Calculated properties

| formula | symmetry | system | functional | result |
|---|---|---|---|---|
| orthorhombic Ag1 Au4 Pt1 | Cmc2$_{1}$ | - | r2SCAN+SOC | density of states within about 0.4 eV of the Fermi level 0.357 states/eV per atom |
| trigonal Hg1 Mg1 S3 Zn1 | P3m1 | neutral native Mg interstitial, calculated in a cell of 48 atoms | r2SCAN+D3(BJ) | calculated widest gap near the Fermi level 0.404 eV; calculated gap between filled and empty levels 0.404 eV |
| ScAlN2 | Pm | Ge substituting for Al (site 3 of 4), 1 in 8 | r2SCAN+D3(BJ) | substitution energy 4.04 eV |
| orthorhombic Bi1 Cs6 Se17 Y6 Zn6 | Amm2 | - | HSE06 | calculated widest gap near the Fermi level 2.289 eV; calculated gap between filled and empty levels 0.000 eV |
| CaMg2Co9 | R-3m | neutral Mg-on-Co antisite (site 2 of 3), 36-atom cell, from the pure elements | PET-OMat-S (machine-learned potential) | formation energy 0.30 eV |
| Rb2NaAsF6 | Fm-3m | neutral As vacancy, 40-atom cell | PBEsol | calculated widest gap near the Fermi level 2.934 eV; calculated gap between filled and empty levels 0.404 eV |
| rhombohedral B1 N4 P1 Si1 | R3 | neutral B vacancy, calculated in a cell of 56 atoms | HLE17 | net spin moment of the cell 2.991 μB; largest spin moment on one atom 0.580 μB |
| cubic Ge6 Rh7 Sc4 | Im-3m | Bi replacing Ge, x_Bi = 8.33% | r²SCAN | density of states within about 0.4 eV of the Fermi level 0.396 states/eV per atom |
| MgCd3Zn2Te2Se4 | Cm | - | HSE06 | calculated band gap 1.73 eV |
| C15 YCo$_{2}$ | - | Hf replacing Y, substituted fraction x = 1/8 | r²SCAN | density of states within about 0.4 eV of the Fermi level 0.812 states/eV per atom; spin polarisation near the Fermi level -51.20 %; net spin moment of the cell 15.75 μB; largest spin moment on one atom 1.387 μB |
| tetragonal Ca1 In6 Y1 | P4/mmm | - | vdW-DF-cx | density of states within about 0.4 eV of the Fermi level 0.475 states/eV per atom |
| CuCdHgAlS4 | I-4 | - | r²SCAN | volume 21.7 Å³/atom |